DFT results

cubic gallium monoarsenide in F-43m, anti-phase boundary on the (110) plane, after in-plane rigid-body translation from the ideal structure, 3% compressive strain normal to the plane, including work against the constant stress, fault spacing 29 Å / r²SCAN (remark: not checked against measurements) / computed band gap without the fault 1.005 eV
ZnO in P63mc, I3 (T2) stacking fault on (0001), repeated every 52 Å / HSE06 on r²SCAN geometries / computed band gap without the fault 2.544 eV
cubic cadmium(II) telluride in F-43m, (111) CTB, rotation twin, 2% biaxial tensile strain in the plane, repeat distance 34 Å / HSE06 on r²SCAN geometries (remark: not checked against measurements) / computed band gap without the fault 1.320 eV
hexagonal germanium in P63/mmc, extrinsic stacking fault (ESF) on (0001), spacing between periodic images d = 56 Å / HSE06 on r²SCAN geometries / computed band gap without the fault 0.397 eV